DFT results

When rhombohedral SrGeF6 in R-3m is calculated with DFT-HSE06, the ΔE_f is -3.19 eV per atom.